Calculated properties

Task: estimate the r²SCAN result for Si: the Si(001) surface with 2 N and 2 H added, structure 2206ae.
Answer: energy relative to the starting structure -0.46 eV